At the rev-vdW-DF2 level, Cl in place of one Al atom 2.2 Å below the Al/Ir-terminated IrAl(110) surface (remark: this method missed its lab check on pure metals) shows a Cl-for-Al substitutional energy with μ(Cl) = E(HCl, gas) − ½E(H2, gas) and μ(Al) = E(solid Al) per atom of 5.93 eV and a segregation energy ΔE_seg referenced to a like site 4.4 Å beneath the surface (negative values favour this site) of -0.97 eV. According to scalar-relativistic r²SCAN, an isolated pair of neutral Ne and Ru atoms (lowest electronic state found, the interaction energy over the bare nuclei's repulsion) (remark: not checked against measurements) has a φ(r = 0.2 Å) of 0.261, a φ(r = 0.25 Å) of 0.202, a φ(r = 0.3 Å) of 0.158, a φ(r = 0.35 Å) of 0.126, a φ(r = 0.4 Å) of 0.103 and a φ(r = 0.45 Å) of 0.0848.